DFT results

## Hf2Se3Te, sheet, +2.4% biaxial strain in its plane
DFT (PBEsol) results
ionization energy: 5.05 eV

## Cd2SnBr6, sheet, on the lattice of Mg2SnBr6
LDA+U results
ionization energy: 6.56 eV

## BiSb3Se4Te2, 2D slab, both in-plane lattice constants changed by -1.6%
HSE06@PBE results
ionization energy: 5.76 eV

## Zr2SnPtS8, 2D slab, keeping the Zr2SnPtSe8 lattice
DFT-LDA results
ionization energy: 6.64 eV

## WMo3SSe7, sheet
HSE06@PBE results
remark: doubtful
ionization energy: 5.58 eV

## Pt3SSe5, sheet
DFT (PBE) results
remark: doubtful
ionization energy: 5.92 eV

## WMoS4, sheet, +4% biaxial strain in its plane
HSE06 hybrid DFT results
ionization energy: 6.04 eV

## InSbSTe2, 2D slab
DFT-LDA results
remark: doubtful
ionization energy: 5.85 eV

## WSSe, 2D slab
r2SCAN meta-GGA results
remark: doubtful
ionization energy: 6.01 eV

## YCl3, 2D slab
HSE06 hybrid DFT results
ionization energy: 9.36 eV

## ordered Ge0.5Sn0.5S2, 2D slab
DFT (PBEsol) results
ionization energy: 6.48 eV

## PtTe2, 2D slab, +1.5% uniaxial strain along the shortest lattice vector
PBE0@PBE results
ionization energy: 5.34 eV